Simulation summary

ωB97X-D3(BJ) run on gaseous Fe(NO)2⁻, doublet, anion of: dinitrosyliron finished: Fe Hirshfeld charge = -0.12 e, Hirshfeld charge on each nitrosyl ligand = -0.44 e, Hirshfeld spin population ρ_spin(Fe) = -2.08, Hirshfeld spin population on each nitrosyl ligand = 1.54